compound & space group & case & theory & remark & result \\
\hline
L12-ordered Au3Cu & - & Rh_Cu, 1 in 8 & PBEsol & - & mean density of states in a window of roughly ±0.4 eV centred on E_F 0.354 states/eV per atom \\
SrPd6Sb4 & P-6m2 & Y substituting for Sr, 1 in 6 & PBEsol & - & mean density of states in a window of roughly ±0.4 eV centred on E_F 0.446 states/eV per atom \\
CaIrO3 & No. 182 & N_O, 1 in 18 & HSEsol & - & mean density of states in a window of roughly ±0.4 eV centred on E_F 0.246 states/eV per atom \\
Sc3Pt4In & No. 166 & - & MS-B86bl & - & mean density of states in a window of roughly ±0.4 eV centred on E_F 0.492 states/eV per atom \\
Ti3Ta3C4Si2 & No. 164 & - & HSE12 & - & mean density of states in a window of roughly ±0.4 eV centred on E_F 0.260 states/eV per atom \\
Nb3B2 & No. 127 & Br_B, 1 in 12 & PBEsol & - & mean density of states in a window of roughly ±0.4 eV centred on E_F 0.327 states/eV per atom \\
CuGePSe & No. 160 & neutral V_Ge, 28-atom cell & optB88-vdW & - & mean density of states in a window of roughly ±0.4 eV centred on E_F 0.389 states/eV per atom \\
Mg4Rh3Ni & No. 166 & - & N12 & - & mean density of states in a window of roughly ±0.4 eV centred on E_F 0.609 states/eV per atom \\
Pt2AgTe3 & No. 164 & - & r2SCAN+SOC & - & mean density of states in a window of roughly ±0.4 eV centred on E_F 0.314 states/eV per atom \\
AgCu3V4O12 & No. 204 & neutral vanadium on the Cu site, 40-atom cell & r2SCAN & doubtful: the cells may be in different spin or electronic states, so their differences needn't come from the stated change & mean density of states in a window of roughly ±0.4 eV centred on E_F 0.300 states/eV per atom \\
Mg2NiIn8 & P4/mmm & - & SOGGA & - & mean density of states in a window of roughly ±0.4 eV centred on E_F 0.421 states/eV per atom \\
Ru3PtGa4 & No. 166 & Ge_Ga (14-fold site), 1 in 16 & GAM & - & mean density of states in a window of roughly ±0.4 eV centred on E_F 0.365 states/eV per atom \\
Pd5Si & No. 63 & Al_Si, 1 in 6 & r2SCAN+rVV10 & - & mean density of states in a window of roughly ±0.4 eV centred on E_F 0.656 states/eV per atom \\
Y2HfIr3 & No. 123 & neutral Hf_Y, 24-atom cell & PBEsol & - & mean density of states in a window of roughly ±0.4 eV centred on E_F 0.581 states/eV per atom \\
ordered Hf4.5Ti0.5N2 & No. 2 & middle pair & PBEsol & - & mean density of states in a window of roughly ±0.4 eV centred on E_F 0.589 states/eV per atom; pair association energy (negative favors association) -0.082 eV \\
NiSn4Sb5 & Fmmm & - & HSE06 & - & mean density of states in a window of roughly ±0.4 eV centred on E_F 0.451 states/eV per atom \\